First-principles data

Crystal, Space group, Method, Result
HfCu, "P4/nmm, #129", SOGGA, elastic constant C13 118.3 GPa; elastic constant C33 202.2 GPa; elastic constant C44 79.71 GPa; Poisson's ratio (Hill average) 0.305; longitudinal speed of sound in a polycrystal 4.275 km/s; transverse speed of sound in a polycrystal 2.266 km/s
rubidium zinc chloride, "I4/mmm, #139", GGA-PBEsol, elastic constant C13 15.38 GPa; elastic constant C33 42.66 GPa; elastic constant C44 5.97 GPa; Poisson's ratio (Hill average) 0.311; longitudinal speed of sound in a polycrystal 3.293 km/s; transverse speed of sound in a polycrystal 1.724 km/s
WNi2Au, "P4/mmm, #123", GGA-PBEsol, elastic constant C13 187.8 GPa; elastic constant C33 276.0 GPa; elastic constant C44 107.0 GPa; Drude plasma energy (mean over directions) 5.852 eV; Drude plasma energy (in the basal plane) 6.112 eV; Drude plasma energy (along c) 5.296 eV
Na2CdSTe, "P3m1, #156", GGA-PBEsol, elastic constant C13 16.25 GPa; elastic constant C33 33.66 GPa; elastic constant C44 14.38 GPa; Poisson's ratio (Hill average) 0.286; longitudinal speed of sound in a polycrystal 3.374 km/s; transverse speed of sound in a polycrystal 1.846 km/s
Ba2Mg2P2O, "I4/mmm, #139", HSE06 hybrid DFT, elastic constant C13 17.51 GPa; elastic constant C33 58.33 GPa; elastic constant C44 24.29 GPa; Poisson's ratio (Hill average) 0.194; longitudinal speed of sound in a polycrystal 4.638 km/s; transverse speed of sound in a polycrystal 2.857 km/s
Sc2SbS, "P-6m2, #187", GGA-PBEsol, elastic constant C13 68.00 GPa; elastic constant C33 167.7 GPa; elastic constant C44 68.50 GPa; Drude plasma energy (mean over directions) 3.310 eV; Drude plasma energy (in the basal plane) 3.619 eV; Drude plasma energy (along c) 2.583 eV
Na2TaBiO6, "R3, #146", GGA-PBEsol, elastic constant C13 92.24 GPa; elastic constant C33 186.6 GPa; elastic constant C44 64.73 GPa; Poisson's ratio (Hill average) 0.279; longitudinal speed of sound in a polycrystal 5.558 km/s; transverse speed of sound in a polycrystal 3.079 km/s
Cd4HgSeTe4, "I-4, #82", GGA-PBEsol, elastic constant C13 37.67 GPa; elastic constant C33 54.70 GPa; elastic constant C44 20.35 GPa; Poisson's ratio (Hill average) 0.351; longitudinal speed of sound in a polycrystal 3.161 km/s; transverse speed of sound in a polycrystal 1.516 km/s
Mo2InC, "R3m, #160", GGA-PBEsol, elastic constant C13 130.7 GPa; elastic constant C33 332.4 GPa; elastic constant C44 98.05 GPa; Drude plasma energy (mean over directions) 4.881 eV; Drude plasma energy (in the basal plane) 5.505 eV; Drude plasma energy (along c) 3.295 eV
Y2TeS, "R3m, #160", r2SCAN meta-GGA, elastic constant C13 56.37 GPa; elastic constant C33 145.0 GPa; elastic constant C44 62.12 GPa; Poisson's ratio (Hill average) 0.244; longitudinal speed of sound in a polycrystal 5.081 km/s; transverse speed of sound in a polycrystal 2.956 km/s
Sr4PbTe5, I4/mmm, GGA-PBEsol, elastic constant C13 9.94 GPa; elastic constant C33 90.97 GPa; elastic constant C44 13.20 GPa; Poisson's ratio (Hill average) 0.256; longitudinal speed of sound in a polycrystal 3.445 km/s; transverse speed of sound in a polycrystal 1.973 km/s
BaCa3Se4, "P4/mmm, #123", AM05, elastic constant C13 16.09 GPa; elastic constant C33 106.1 GPa; elastic constant C44 21.60 GPa; Poisson's ratio (Hill average) 0.240; longitudinal speed of sound in a polycrystal 4.513 km/s; transverse speed of sound in a polycrystal 2.639 km/s
Ga3Al3P2As4, "P3m1, #156", GGA-PBEsol, elastic constant C13 35.32 GPa; elastic constant C33 160.1 GPa; elastic constant C44 34.29 GPa; Poisson's ratio (Hill average) 0.263; Vickers hardness (empirical estimate) 6.418 GPa; longitudinal speed of sound in a polycrystal 5.661 km/s
AsAt3, R-3, DFT-LDA, elastic constant C13 9.96 GPa; elastic constant C33 26.20 GPa; elastic constant C44 7.93 GPa; Poisson's ratio (Hill average) 0.265
ZrTeHCl, "R3m, #160", rVV10, elastic constant C13 11.00 GPa; elastic constant C33 41.04 GPa; elastic constant C44 8.54 GPa; Poisson's ratio (Hill average) 0.257
Be4Zn4S5Se3, "R3m, #160", GGA-PBEsol, elastic constant C13 43.84 GPa; elastic constant C33 167.3 GPa; elastic constant C44 36.41 GPa; Poisson's ratio (Hill average) 0.278; longitudinal speed of sound in a polycrystal 5.776 km/s; transverse speed of sound in a polycrystal 3.205 km/s
LiCaSb, P4/nmm, GGA-PBEsol, elastic constant C13 25.54 GPa; elastic constant C33 50.99 GPa; elastic constant C44 30.95 GPa; Poisson's ratio (Hill average) 0.207; longitudinal speed of sound in a polycrystal 4.463 km/s; transverse speed of sound in a polycrystal 2.713 km/s
Lu2NO, "R-3m, #166", GGA-PBEsol, elastic constant C13 109.3 GPa; elastic constant C33 316.0 GPa; elastic constant C44 140.6 GPa; Drude plasma energy (mean over directions) 6.240 eV; Drude plasma energy (in the basal plane) 6.471 eV; Drude plasma energy (along c) 5.751 eV
IrPt2, "P-3m1, #164", GGA-PBEsol, elastic constant C13 227.2 GPa; elastic constant C33 518.4 GPa; elastic constant C44 123.6 GPa; Poisson's ratio (Hill average) 0.339; longitudinal speed of sound in a polycrystal 4.653 km/s; transverse speed of sound in a polycrystal 2.299 km/s
Mg2CdZnSe4, P3m1, GGA-PBEsol, elastic constant C13 36.71 GPa; elastic constant C33 85.81 GPa; elastic constant C44 13.55 GPa; Poisson's ratio (Hill average) 0.358; longitudinal speed of sound in a polycrystal 4.086 km/s; transverse speed of sound in a polycrystal 1.920 km/s
NaCuS, P63/mmc, DFT-LDA, elastic constant C13 22.33 GPa; elastic constant C33 52.55 GPa; elastic constant C44 18.90 GPa; Poisson's ratio (Hill average) 0.279; longitudinal speed of sound in a polycrystal 5.003 km/s; transverse speed of sound in a polycrystal 2.770 km/s
calcium pernitride, "I4/mmm, #139", r2SCAN meta-GGA, elastic constant C13 31.50 GPa; elastic constant C33 345.9 GPa; elastic constant C44 24.61 GPa; Poisson's ratio (Hill average) 0.291; longitudinal speed of sound in a polycrystal 7.190 km/s; transverse speed of sound in a polycrystal 3.906 km/s
CdAlPSe, "R3m, #160", GAM, elastic constant C13 31.00 GPa; elastic constant C33 123.0 GPa; elastic constant C44 25.63 GPa; Poisson's ratio (Hill average) 0.275; longitudinal speed of sound in a polycrystal 4.842 km/s; transverse speed of sound in a polycrystal 2.698 km/s
MgNbGa2, "P4/mmm, #123", DFT-LDA, elastic constant C13 95.09 GPa; elastic constant C33 190.9 GPa; elastic constant C44 79.07 GPa; Poisson's ratio (Hill average) 0.285; longitudinal speed of sound in a polycrystal 5.414 km/s; transverse speed of sound in a polycrystal 2.970 km/s
In2GaAl2P5, "R3m, #160", GGA-PBEsol, elastic constant C13 42.38 GPa; elastic constant C33 150.9 GPa; elastic constant C44 35.32 GPa; Poisson's ratio (Hill average) 0.278; Vickers hardness (empirical estimate) 6.060 GPa; longitudinal speed of sound in a polycrystal 5.872 km/s
Cs2HgSnTe4, "I-42m, #121", GGA-PBEsol, elastic constant C13 7.56 GPa; elastic constant C33 41.37 GPa; elastic constant C44 5.21 GPa; Poisson's ratio (Hill average) 0.304; longitudinal speed of sound in a polycrystal 2.084 km/s; transverse speed of sound in a polycrystal 1.106 km/s
Ba2ZnCd, "P4/mmm, #123", HSE06 hybrid DFT, elastic constant C13 13.42 GPa; elastic constant C33 32.46 GPa; elastic constant C44 16.77 GPa; Poisson's ratio (Hill average) 0.222; longitudinal speed of sound in a polycrystal 2.742 km/s; transverse speed of sound in a polycrystal 1.639 km/s
Sn2GeS3Se3, "P3m1, #156", HSE06+D3(BJ), elastic constant C13 16.37 GPa; elastic constant C33 40.77 GPa; elastic constant C44 13.48 GPa; Poisson's ratio (Hill average) 0.251
MgHg2Zn5S8, "P3m1, #156", GGA-PBEsol, elastic constant C13 47.02 GPa; elastic constant C33 128.4 GPa; elastic constant C44 21.89 GPa; Poisson's ratio (Hill average) 0.337; longitudinal speed of sound in a polycrystal 4.552 km/s; transverse speed of sound in a polycrystal 2.257 km/s
Ga2AlP2Sb, "I-4m2, #119", GGA-PBEsol, elastic constant C13 52.81 GPa; elastic constant C33 106.5 GPa; elastic constant C44 50.53 GPa; Poisson's ratio (Hill average) 0.261; Vickers hardness (empirical estimate) 6.185 GPa; longitudinal speed of sound in a polycrystal 5.459 km/s
TaPt2, I4/mmm, GGA-PBEsol, elastic constant C13 190.1 GPa; elastic constant C33 497.6 GPa; elastic constant C44 103.5 GPa; Drude plasma energy (mean over directions) 4.594 eV; Drude plasma energy (in the basal plane) 4.727 eV; Drude plasma energy (along c) 4.316 eV
WAl2Cu, "P4/mmm, #123", GGA-PBEsol, elastic constant C13 124.4 GPa; elastic constant C33 205.0 GPa; elastic constant C44 70.06 GPa; Drude plasma energy (mean over directions) 6.616 eV; Drude plasma energy (in the basal plane) 6.715 eV; Drude plasma energy (along c) 6.414 eV